Calculated properties

harmonic transition-state theory on optB88-vdW//rev-vdW-DF2 run on reaction Ir(C2H4)2(Cp)* → Ir(cyclo[CCHCHCHCH])(C2H4)2* + H* on Ir(211) precovered with 7.7 CO per nm², 1.82 nm² cell (remark: the same calculation in rev-vdW-DF2 missed its lab check on clean surfaces' barriers; the barrier may be far too high, as the top wasn't joined to the reactant; any barrier to entering the layer is left out; no saddle, as the path falls straight to the products; may be too fast, as any rise to the separated fragments isn't counted) finished: log10 of the reaction probability per collision from the gas (300 °C, if the layer doesn't block it) = -2.5
optB86b-vdW on r²SCAN geometries run on titanium silicon carbide (P63/mmc, #194), antimony substituting for carbon (remark: not checked against measurements) finished: solution energy (against bulk Sb and diamond) = 6.62 eV
B2GP-PLYP-D3(BJ)//ωB97X-D3(BJ) run on gas-phase dissociative ionization e⁻ + Mg(OH)(dmap) → Mg(dmap) + OH⁺ + 2 e⁻, dmap: 1-dimethylamino-2-propoxo (remark: not checked against measurements) finished: thermochemical threshold energy at 0 K = 17.84 eV
ωB97M-V/SMD//B3LYP-D4 run on aqueous cleavage of the Sn-O bond of Sn(CH3)(OH)2-OSn(OH)2CH3 (a cluster model of a tin-oxo resist) by H2O2 (keeping its O-O bond), 3 further explicit waters, etchant at 1 mol/L, a path on which the metal first binds the new group (remark: this method missed its lab check; the metal has fewer neighbors than in many solids, so may react far more easily than its film; the metal may hold too few waters; ωB97M-V's barriers on metals are below measured ones; forms with a further bridge, which can be much lower, were left out) finished: Gibbs energy barrier at 25 °C (largest rise from the reactants or any minimum reached first) = 13.6 kJ/mol, log10 of the Eyring rate per bond in s⁻¹ (25 °C, 1 mol/L of etchant) = 10.4
r2SCAN meta-GGA run on W substituting for Cu at the coincidence interface of Al-terminated θ-CuAl2(001) with N-terminated WC-type TaN(0001), one solute atom per 1.08 nm², matched at 3:15 surface cells, rotated by 15°, TaN strained by 0.1% and -3.7% (remark: this method missed its lab check; an idealized interface, with no sites tried inside the TaN; the fracture surfaces are metastable; a lower, rearranged form isn't counted; may depend strongly on the coverage; the conductor would break within itself first) finished: Rice-Wang change in the work of separation per solute atom (negative if embrittling) (solute on the CuAl2 fracture surface) = -0.41 eV, change in the work of separation per area (solute on the CuAl2 fracture surface) = -0.06 J/m²
r²SCAN+rVV10 run on pseudomorphic Si0.25Ge0.75(001)-2×1 on the Si lattice (−3.0% strain), with co-adsorbed H on sites surrounding the reaction site, reaction Cl* + H* → HCl(g) (recombinative desorption) at neighbouring atoms of two dimers in one row (Si-Cl and Si-H), 2.36 nm² cell (remark: one random arrangement of the alloy) finished: zero-point correction to the reaction energy (to the separated products) = -0.07 eV
r²SCAN+rVV10 run on (110) surface of MgF2, ligand transfer F* + GaCl3 → Cl* + GaFCl2, which hands Cl to a top Mg atom (originally bonded to 5 F), 1.58 nm² cell (remark: not checked against measurements; the ligand ends on another atom) finished: reaction energy (from the separated reactants to the separated products) = 0.70 eV
HSE06 hybrid DFT run on interstitial H in the near-interface region of the HfO2/GaAs(110) system, 5.4 Å into the amorphous HfO2 from interface 1, the upper (110) face of GaAs against HfO2, bonded to 1 O at charge +1, bonded to 2 Hf at charge -1 (remark: one site in one model; this method missed its lab check; includes rebonding) finished: mass-weighted displacement ΔQ between the charge states (+1/-1) = 21.2 amu^½ Å
one-shot HSE06 on r²SCAN+rVV10 orbitals and geometries run on a free-standing (010) film of 6 cation layers cut from polar orthorhombic (Pca21) HfO2, polar axis c, 2×1 cell, bare, doped with 1 Al for Hf and 1 interstitial H per 53 Å² cell, dopants in the outermost cation layer at the face with the higher vacuum level before doping (remark: not checked against measurements) finished: solution energy (taking up corundum and H2O and giving off monoclinic HfO2) = -1.003 eV per Al
HSE06 hybrid DFT run on hexagonal boron nitride, beryllium substituting for boron adjacent to the nitrogen vacancy, at the measured lattice, charge -1, spin 1/2, about C2v symmetry, nucleus: N with 3 B at 1.46 to 1.52 Å, 1.52 Å from the atom with the most spin, mean of 2 alike finished: net p spin on the atom (in its PAW sphere) = -0.001 electrons
CCSD(T)//ωB97X-D3(BJ) run on the gas-phase dissociative electron attachment e⁻ + TiCpBr2 → TiBr2⁻ + Cp (remark: not checked against measurements; some of this molecule's thresholds have a large triples correction; a ground state's spin is unsure) finished: thermochemical threshold energy at 0 K = 2.97 eV
optB88-vdW//rev-vdW-DF2 run on dissociation of adsorbed Al(CH3)3 into adsorbed Al(CH3)2 and CH3 on I-precovered, Al-terminated θ-CuAl2(001) (6.8 I/nm²), 1.46 nm² cell (remark: the same calculation in rev-vdW-DF2 missed its lab check on clean surfaces' barriers; the surface itself rearranges; the layer rearranges into a higher form than its reference, and a lower one may exist; only an estimate, as no saddle converged; it binds differently on the clean surface) finished: energy of the transition state less that on the clean surface, both relative to the gas = 0.90 eV